First-principles data

With PBEsol on r²SCAN geometries, we obtain for migration of the Zn interstitial in Ta (space group Im3̄m) (remark: not checked against measurements) a highest saddle-point energy along the Zn diffusion path relative to bulk Zn of 4.35 eV.

With PBEsol on r²SCAN geometries, we obtain for migration of the Ir interstitial in HfB₂ (space group P6/mmm) (remark: not checked against measurements; may not be converged with the cell's size) a highest saddle-point energy along the Ir diffusion path relative to bulk Ir of 12.68 eV.

Calculations on migration of the Fe interstitial in Zr (space group P6₃/mmc) with r²SCAN (remark: not checked against measurements) yield a highest saddle-point energy along the Fe diffusion path relative to bulk Fe of 1.81 eV.

Calculations on migration of the Si interstitial in Hf (space group P6₃/mmc) with optB86b-vdW on r²SCAN geometries (remark: not checked against measurements) yield a highest saddle-point energy along the Si diffusion path relative to bulk Si of 1.81 eV.